Simulation summary

monoclinic C5N2S3Cl3 (space group P2_1/c) by r2SCAN+rVV10 => mean Bader basin volume (C) 8.3 Å³, mean Bader basin volume (N) 14.6 Å³, mean Bader basin volume (S) 21.4 Å³, mean Bader basin volume (Cl) 28.7 Å³
orthorhombic lanthanum iridium germanide (LaIrGe2) (space group Immm) by r2SCAN => mean Bader basin volume (La) 20.9 Å³, mean Bader basin volume (Ir) 22.9 Å³, mean Bader basin volume (Ge) 19.1 Å³
orthorhombic Ca-Pt-Zn compound CaPt2Zn5 (space group Immm) by r2SCAN => mean Bader basin volume (Ca) 14.2 Å³, mean Bader basin volume (Pt) 25.0 Å³, mean Bader basin volume (Zn) 15.4 Å³
orthorhombic calcium iridium arsenide (Ca2Ir3As4) (space group Fmmm) by r2SCAN => mean Bader basin volume (Ca) 13.8 Å³, mean Bader basin volume (Ir) 20.1 Å³, mean Bader basin volume (As) 22.2 Å³
hexagonal cesium chromium bromide (Cs3Cr2Br9) (space group P6_3/mmc) by r2SCAN+U+rVV10 => mean Bader basin volume (Cs) 36.7 Å³, mean Bader basin volume (Cr) 10.2 Å³, mean Bader basin volume (Br) 35.6 Å³
trigonal Sc-Ni-Al compound Sc2Ni6Al (space group P-3m1) by r2SCAN => mean Bader basin volume (Sc) 10.5 Å³, mean Bader basin volume (Ni) 15.2 Å³, mean Bader basin volume (Al) 6.8 Å³
tetragonal La-Pd-Pt-Sn compound La2Pd3PtSn4 (space group P-4m2) by r2SCAN => mean Bader basin volume (La) 23.4 Å³, mean Bader basin volume (Pd) 22.6 Å³, mean Bader basin volume (Pt) 25.0 Å³, mean Bader basin volume (Sn) 22.0 Å³
monoclinic MnNa4Ge2Se6 (space group C2) by r2SCAN => mean Bader basin volume (Na) 9.9 Å³, mean Bader basin volume (Mn) 13.5 Å³, mean Bader basin volume (Ge) 16.3 Å³, mean Bader basin volume (Se) 38.1 Å³
Nb3Au2 (space group I4/mmm) by r2SCAN => mean Bader basin volume (Nb) 16.2 Å³, mean Bader basin volume (Au) 19.9 Å³
monoclinic C16H16N2O5S (space group P2_1) by r2SCAN+rVV10 => mean Bader basin volume (C) 9.9 Å³, mean Bader basin volume (H) 6.0 Å³, mean Bader basin volume (O) 16.4 Å³, mean Bader basin volume (N) 12.8 Å³, mean Bader basin volume (S) 6.1 Å³
tetragonal zirconium arsenide (Zr3As) (space group P4_2/n) by r2SCAN => mean Bader basin volume (Zr) 19.5 Å³, mean Bader basin volume (As) 24.7 Å³
monoclinic W-Ni-Rh compound WNiRh6 (space group C2/m) by r2SCAN => mean Bader basin volume (W) 12.7 Å³, mean Bader basin volume (Ni) 10.8 Å³, mean Bader basin volume (Rh) 14.2 Å³
monoclinic TmPb2SbO6 (space group C2/c) by r2SCAN => mean Bader basin volume (Pb) 20.7 Å³, mean Bader basin volume (Tm) 11.9 Å³, mean Bader basin volume (Sb) 8.8 Å³, mean Bader basin volume (O) 13.2 Å³
monoclinic strontium protactinium phosphide (Sr2PaP3) (space group C2/m) by r2SCAN+rVV10 => mean Bader basin volume (Sr) 19.3 Å³, mean Bader basin volume (Pa) 20.8 Å³, mean Bader basin volume (P) 33.4 Å³
La4MgZn (space group P4/mmm) by r2SCAN => mean Bader basin volume (La) 33.2 Å³, mean Bader basin volume (Mg) 30.0 Å³, mean Bader basin volume (Zn) 29.5 Å³
La3Cu2Ga4 (space group C2/m) by r2SCAN => mean Bader basin volume (La) 23.6 Å³, mean Bader basin volume (Cu) 19.2 Å³, mean Bader basin volume (Ga) 23.7 Å³
orthorhombic barium cobalt plutonium sulfide (BaCoPuS3) (space group Cmcm) by r2SCAN => mean Bader basin volume (Ba) 26.5 Å³, mean Bader basin volume (Co) 13.4 Å³, mean Bader basin volume (Pu) 19.8 Å³, mean Bader basin volume (S) 27.8 Å³
monoclinic LuLiP4O12 (space group C2/c) by r2SCAN => mean Bader basin volume (Li) 3.1 Å³, mean Bader basin volume (Lu) 11.7 Å³, mean Bader basin volume (P) 2.8 Å³, mean Bader basin volume (O) 15.7 Å³
RuAsTe (space group P21/c) by r2SCAN => mean Bader basin volume (Ru) 16.5 Å³, mean Bader basin volume (As) 18.7 Å³, mean Bader basin volume (Te) 24.6 Å³
hexagonal cerium copper germanide (CeCuGe) (space group P6_3/mmc) by r2SCAN => mean Bader basin volume (Ce) 21.4 Å³, mean Bader basin volume (Cu) 17.3 Å³, mean Bader basin volume (Ge) 24.8 Å³
orthorhombic Ti-Cr-Al compound TiCrAl (space group Amm2) by r2SCAN => mean Bader basin volume (Ti) 12.8 Å³, mean Bader basin volume (Cr) 17.6 Å³, mean Bader basin volume (Al) 16.4 Å³
tetragonal calcium rhodium germanide (Ca2RhGe2) (space group P4/mbm) by r2SCAN => mean Bader basin volume (Ca) 13.7 Å³, mean Bader basin volume (Rh) 26.6 Å³, mean Bader basin volume (Ge) 24.4 Å³
Zr3TaV8 (space group R3m) by r2SCAN => mean Bader basin volume (Zr) 16.2 Å³, mean Bader basin volume (Ta) 20.6 Å³, mean Bader basin volume (V) 16.0 Å³
monoclinic C3H2AgN3O2 (space group P2_1/c) by r2SCAN+rVV10 => mean Bader basin volume (Ag) 17.6 Å³, mean Bader basin volume (C) 7.0 Å³, mean Bader basin volume (O) 12.6 Å³, mean Bader basin volume (N) 16.7 Å³, mean Bader basin volume (H) 2.9 Å³
CoNi (space group Pmma) by r2SCAN => mean Bader basin volume (Co) 10.4 Å³, mean Bader basin volume (Ni) 10.8 Å³
TlPb2NpBr8 (space group P2/m) by r2SCAN+U => mean Bader basin volume (Tl) 32.9 Å³, mean Bader basin volume (Pb) 26.5 Å³, mean Bader basin volume (Np) 22.4 Å³, mean Bader basin volume (Br) 42.1 Å³
hexagonal Sc10As3P3 (space group P-62m) by r2SCAN => mean Bader basin volume (Sc) 12.6 Å³, mean Bader basin volume (As) 28.4 Å³, mean Bader basin volume (P) 27.4 Å³
monoclinic lanthanum yttrium niobium oxide (La7Y5Nb4O28) (space group Pm) by r2SCAN => mean Bader basin volume (La) 18.2 Å³, mean Bader basin volume (Y) 12.5 Å³, mean Bader basin volume (Nb) 9.0 Å³, mean Bader basin volume (O) 14.4 Å³
cubic potassium sodium rhodium fluoride (K2NaRhF6) (space group Fm-3m) by r2SCAN => mean Bader basin volume (K) 19.1 Å³, mean Bader basin volume (Na) 7.2 Å³, mean Bader basin volume (Rh) 11.5 Å³, mean Bader basin volume (F) 14.6 Å³
hexagonal Mg-Al compound MgAl2 (space group P6_3/mmc) by r2SCAN => mean Bader basin volume (Mg) 7.1 Å³, mean Bader basin volume (Al) 24.0 Å³
orthorhombic Pb2LiSbSe4 (space group Imma) by r2SCAN+rVV10 => mean Bader basin volume (Li) 4.1 Å³, mean Bader basin volume (Pb) 25.0 Å³, mean Bader basin volume (Sb) 22.4 Å³, mean Bader basin volume (Se) 32.3 Å³
monoclinic SnCdSbP (space group Cc) by r2SCAN+rVV10 => mean Bader basin volume (Cd) 23.9 Å³, mean Bader basin volume (Sn) 26.3 Å³, mean Bader basin volume (Sb) 38.4 Å³, mean Bader basin volume (P) 29.1 Å³